DFT results

HSE06 (relaxed in HSE06) run on nitrogen-on-oxygen substitutional defect in InGaZnO₄ (amorphous, low density, 5.53 g/cm³), O site coordinated by one Zn (1.82 Å), one Ga (1.90 Å) and two In (2.21, 2.49 Å) in the pristine host (remark: a learned potential made the glass; not checked against measurements, and a related check on crystals missed; one site in one model) finished: transition level below conduction band (+1/0) = 1.80 eV, transition level below conduction band (0/-1) = 1.24 eV, transition level above valence band (+1/-1) = 0.97 eV, transition level above valence band (+1/0) = 0.69 eV, transition level above valence band (0/-1) = 1.25 eV
HSE06+rVV10 on r2SCAN+rVV10 geometries run on Ti (single atom) / free-standing pristine 1L 1H-MoSe₂ (remark: the same calculation in r2SCAN+rVV10 missed its lab check) finished: energy relative to the free atom (at the transition state for passing through) = -1.00 eV
r2SCAN-D4//ωB97X-D3(BJ) run on the gas-phase dissociative ionization e⁻ + TiCpMe2 → TiMe2 + Cp⁺ + 2 e⁻ (remark: not checked against measurements) finished: thermochemical threshold energy at 0 K = 12.18 eV
HSE06+D3(BJ)//r2SCAN+rVV10 run on In2 cluster on freestanding monolayer MoS₂ with one in 16 top S atoms missing, lowest total energy among the structures sampled, no cluster-surface reaction (remark: the same calculation in r2SCAN+rVV10 missed its lab check; each separated part has a vacancy of its own; the program warned about an electronic state; the flat form isn't level) finished: binding energy per atom against isolated adatoms (positive if bound) = -0.21 eV, energy to detach one atom as an isolated adatom = -0.41 eV